First-principles data

compound	symmetry	system	theory	remark	result
orthorhombic chromium orthovanadate	Cmcm	(112) face, terminated by 2 O over O	r2SCAN+U	-	m_loc of the uppermost Cr sites 2.34 Bohr magnetons
CuAlBr4	P-42c	Se on Br's site	r2SCAN+rVV10 with HSE06 band edges	further charges may be stable	unpaired electron number in the q = 0 state 1; unpaired electron number in the q = -1 state 0.00
ordered GaAs0.875P0.125	F-43m	v_As, crystallographic site 4a located at 0, 0, 0	DD-RSH-CAM	further charges may be stable	E(3+/+) - E_VBM 0.04 eV; E_CBM - E(3+/+) 1.59 eV; E(+/0) - E_VBM 1.63 eV; E_CBM - E(+/0) 0.00 eV
CuGePSe	R3m	-	r²SCAN	-	theoretical band-gap energy 0.00 eV
Eu2In	Pnma	(100) surface, ending in Eu over Eu	r²SCAN	-	azimuthally averaged tensile surface stress 0.3 N/m
TbPdGa2	Cmcm	(010) surface, ending in Tb over 2 Ga	r²SCAN	-	γ_surf 1.21 J m⁻²
Nb0.5Mo0.5	Im-3m	random mixed crystal	r²SCAN	-	volume per atom 16.7 A^3/atom
zinc-blende cadmium telluride	-	vacancy-mediated Cl diffusion on the Te sublattice, +3 charge state	HSE06	The guest and the vacancy have formal charges of one sign, so they may repel, and be kept together only by the definition; The lowest form's or the saddle's largest moves, in the smaller cell and then in HSE06, add up to over 0.8 Å, so HSE06's value is less sure	energy barrier for three-dimensional migration 1.10 eV; maximum saddle-point energy of jumps in which the solute moves 0.40 eV
SrHfO3	Pnma	-	r²SCAN	-	shortest Hf–O distance 2.08 Å; shortest Sr–O distance 2.53 Å
Ba2IrO6	P6_3mc	(0001) face, terminated by BaO3 over Ir	r²SCAN	-	WF 4.84 eV
MoCoB	Pnma	dilute Ag solute	r²SCAN	it replaces Mo	enthalpy of solution at saturation 2.94 eV; volume change 2.7 Å³ per solute atom
C10H10N2S6Zn	C2/c	O_N	r2SCAN+rVV10 with HSE06 band edges	-	unpaired electron number in the q = +1 state 0.00; unpaired electron number in the q = 0 state 1; unpaired electron number in the q = -1 state 0.00